DFT results

transition state of the gas-phase ligand exchange Pt(MeCp)(CH3)3 + AlH3 → PtH(CH3)3 + AlH2(MeCp), singlet pathway, elementary step 1 of 2
functional: ωB97X-D3(BJ)
magnitude of the imaginary frequency: 214 cm-1
total Hirshfeld charge on the first reactant's atoms: 0.29 e

the transition state of the gas-phase reaction HfCp2Cl2 + SiH(OSiH3)3 → HfHCp2Cl + SiCl(OSiH3)3, singlet path; second reactant: a molecular model of a hydride; surface modeled: silica
functional: ωB97X-D3(BJ)
magnitude of the imaginary frequency: 77 cm-1
total Hirshfeld charge on the first reactant's atoms: 0.11 e